Calculated properties

| formula | symmetry | system | method | holes' conductivity mass on HSE06's bands [mₑ] |
|---|---|---|---|---|
| CdZnSi2As4 | I-4 | carriers: holes | a thermal average over PBEsol's bands (fitted to HSE06's, with spin-orbit coupling) | 0.434 |